{"formula": "4H-SiC", "case": "native C interstitial adjacent to interstitial F (C_i–F_i), 4H polytype, charge state -3", "xc": "DFT-r2SCAN", "remark": "such values missed their lab check", "initial-state ΔBE(C 1s) vs. defect-free crystal (single atom at r = 3.6 Å from defect center) [eV]": -1.11, "initial-state ΔBE(C 1s) vs. defect-free crystal (single atom at r = 3.7 Å from defect center) [eV]": -1.58, "initial-state ΔBE(C 1s) vs. defect-free crystal (single atom at r = 4.1 Å from defect center) [eV]": -1.41}